Compound  Space group  System  experiment  Theory  Remark  Result
rhombohedral Ga<sub>2</sub>O<sub>3</sub>(10-11)/tetragonal SnO<sub>2</sub>(100) interface  -  -  -  r2SCAN+rVV10 with HSE06 band edges  -  valence offset (film less substrate) 0.635 eV; conduction offset (film less substrate) 2.42 eV
cubic LiCl(100)/cubic InAs(110) interface  -  -  -  r2SCAN+rVV10 with HSE06 band edges  -  valence offset (film less substrate) -2.72 eV; conduction offset (film less substrate) 4.88 eV
tetragonal La<sub>2</sub>BiO<sub>2</sub>(101)/hexagonal CdSe(10-10) interface  -  -  -  r2SCAN+rVV10  -  shortest distance across 2.26 Å; interface dipole -2.64 eV
In0.1875Ga0.8125Sb/AlAs0.125Sb0.875 on GaSb(001)  -  -  -  HSE06 with spin–orbit coupling  -  electron barrier from the first layer into the second 0.509 eV; hole barrier from the first layer into the second 0.574 eV; calculated first layer's gap 0.425 eV; calculated second layer's gap 1.51 eV
cubic YSb(100)/cubic GaSb(100) interface  -  -  -  r2SCAN+rVV10  this method failed a lab check: work of separation  work of separation 1.11 J/m²
Ti3AlN  Pm-3m  -  -  r²SCAN  -  volume 13.9 Å³/atom
Ti<sub>2</sub>Ir<sub>5</sub>Ga  P4/mmm  (100) surface plane  -  r²SCAN  -  surface energy 2.65 J/m2
rhombohedral Al<sub>2</sub>O<sub>3</sub>(01-12)/SnSe(100) [Pnma] interface, fit 2  -  -  -  r2SCAN+rVV10  -  work of separation 0.479 J/m²; shortest distance across 2.65 Å; interface dipole -0.129 eV
cubic CaF<sub>2</sub>(111)/monoclinic PrNbO<sub>4</sub>(110) interface, fit 2  -  -  -  r2SCAN+rVV10 with HSE06 band edges  4f levels left out  valence offset (film less substrate) -3.13 eV; conduction offset (film less substrate) 1.13 eV
Fm-3m LiCl(100) on P4/nmm SrHCl(001)  -  -  -  r2SCAN+rVV10  -  work of separation 0.179 J/m²; shortest distance across 3.09 Å; interface dipole -0.0675 eV
V(110) on Sr-ended SrHfO3(101) (orthorhombic perovskite structure)  -  -  -  r2SCAN+rVV10 with HSE06 band edges  -  electron barrier 1.38 eV
Si<sub>0.78125</sub>Ge<sub>0.21875</sub>/Ge<sub>0.9375</sub>Sn<sub>0.0625</sub> interface, (001) orientation, at the in-plane lattice constant of Si<sub>0.5</sub>Ge<sub>0.5</sub>  -  -  -  HSE06 with spin–orbit coupling  -  electron barrier from the first layer into the second 0.426 eV; hole barrier from the first layer into the second -0.818 eV; calculated first layer's gap 0.870 eV; calculated second layer's gap 0.479 eV
F-43m InP(100) on Pnnm RuP2(101)  -  -  -  r2SCAN+rVV10 with HSE06 band edges  -  valence offset (film less substrate) -0.349 eV; conduction offset (film less substrate) -0.0130 eV
tetragonal Sn(101)/cubic MgO(100) interface  -  -  -  r2SCAN+rVV10  -  shortest distance across 3.08 Å; interface dipole 0.676 eV
cubic BaSnO<sub>3</sub>(100)/cubic SrO(100) interface  -  -  -  r2SCAN+rVV10 with HSE06 band edges  -  valence offset (film less substrate) 0.671 eV; conduction offset (film less substrate) -1.52 eV
YScO3  R-3  -  -  r²SCAN  -  strain at the best match to GaN(0001) that keeps its symmetry 0.5 %; smallest cell that fits GaN(0001) within 2% 26 Å²; strain at the best simple match to GaN(0001) that keeps its symmetry 0.5 %; strain at the best simple match to GaN(0001) 0.5 %
I4/mcm Nb5Si3(101) on P63mc AlN(11-20)  -  -  -  r2SCAN+rVV10  -  shortest distance across 2.07 Å; interface dipole 0.0815 eV
Im-3m W(100) on Pm-3m BaZrO3(100)  -  -  -  r2SCAN+rVV10  -  shortest distance across 2.00 Å; interface dipole 1.31 eV
cubic NbC(100)/cubic YAg(100) interface  -  -  -  r2SCAN+rVV10  -  shortest distance across 2.47 Å; contact potential 0.382 eV
greenockite (CdS)  -  -  electron mass 0.2 m_e (at Γ)  HSE06 with spin-orbit coupling where it matters, over all directions  -  mean electron effective mass 0.18 m_e
ZrNb3Re4  Im-3m  -  -  r²SCAN  -  net magnetic moment 0.00 μB/atom
P-4m2 Si3Ge(112) [diamond structure (110)] on Cmc21 Zn2PN3(100)  -  -  -  r2SCAN+rVV10  -  work of separation 1.86 J/m²; shortest distance across 1.79 Å; interface dipole 1.41 eV
cubic Pt(100)/tetragonal AgAuF<sub>4</sub>(100) interface  -  -  -  r2SCAN+rVV10  -  shortest distance across 2.28 Å; interface dipole -0.979 eV
Zr<sub>5</sub>Te<sub>4</sub>  I4/m  (210) surface plane  -  r²SCAN  -  surface energy 0.63 J/m2
cubic Rh<sub>2</sub>P(100)/cubic MgO(100)  -  -  -  r2SCAN+rVV10 with HSE06 band edges  this method failed a lab check: a barrier's change between two metals on one substrate  electron barrier 3.11 eV; hole barrier 3.58 eV
Fm-3m TiC(100) on I-42m Cu2ZnSiTe4(001)  -  -  -  r2SCAN+rVV10 with HSE06 band edges  this method failed a lab check: a barrier's change between two metals on one substrate  electron barrier 0.658 eV; hole barrier 0.220 eV
In<sub>3</sub>ZrSn<sub>3</sub>O<sub>12</sub>  R3  -  -  r²SCAN  -  density 6.89 g/cm³; cohesive energy 5.00 eV/atom; states at Fermi level 0.09 per eV per atom
Pm-3m TiIr3(100) on P-62m CaP(10-10)  -  -  -  r2SCAN+rVV10  this method failed a lab check: work of separation  work of separation 3.21 J/m²
P63mc BeO(10-10) on Immm CsO(011)  -  -  -  r2SCAN+rVV10  -  work of separation 0.227 J/m²; shortest distance across 3.23 Å; interface dipole 0.520 eV
HfTaC<sub>2</sub>  R-3m  -  -  r²SCAN  -  net magnetic moment 0.00 μB/atom
cubic HfC(100)/hexagonal Ru(0001) interface  -  -  -  r2SCAN+rVV10  -  work of separation 3.37 J/m²; shortest distance across 2.15 Å; contact potential -0.958 eV
Tl7CaCd12Te8F17  Imm2  -  -  r2SCAN+rVV10  -  volume 23.0 Å³/atom